Within PET-OMat-S (machine-learned potential), WGe (space group No. 187) is found to have a bulk modulus of 206 GPa.